First-principles data

According to SevenNet-l3i5 (machine-learned potential), Re<sub>2</sub>YSiC in Cmcm has an E<sub>form</sub> of -0.49 eV per atom.

According to MACE-MPA-0 (machine-learned potential), Sn<sub>3</sub>MgO<sub>4</sub> in P4/mmm (remark: doubtful: it relaxed to a cell whose proportions differ from the given one's by over 8%) has a min. optical phonon freq. at Γ (imag. as negative) of -217.3 cm-1.

At the HSE06@PBE level, a nanosheet of Zn<sub>2</sub>NBr shows a theoretical min. direct gap of 1.794 eV.

According to rev-vdW-DF2, MoHfSeTe<sub>3</sub> in P3m1 (-1% biaxial strain in the (0001) plane) has an average volume per atom of 26.0 Å³ per atom.

According to PET-MAD-S 1.6+D3(BJ) (machine-learned potential), RuSi in P213 (on the lattice of FeSi) (remark: without LO-TO splitting) has a highest-frequency Γ mode without LO–TO splitting of 570 cm-1.

According to DFT-PBE, fluorite-type PtSn2 in Fm-3m has an elastic modulus C<sub>44</sub> of 20.35 GPa.

According to revPBE+D3(BJ), InGa7Se7S in P3m1 has a theoretical band gap of 0.81 eV.

In the lab, Te (hexagonal (trigonal symmetry), P3121) at ambient pressure shows a density of 6.24 g/cm³ (298 K). In the lab, Te (hexagonal, P3121) at ambient pressure shows a = 4.45, c = 5.9 Å. At the PBE+D3(BJ) level, t-tellurium (at 8 GPa) shows a cell length a of 3.909 Å, a c lattice constant of 6.142 Å, a D<sub>calc</sub> of 7.822 g/cm³, a ⟨d<sub>NN</sub>⟩ of 2.977 Å, a minimum first-shell distance around Te of 2.977 Å and a maximum first-shell Te–neighbour separation r<sub>max</sub> of 2.977 Å.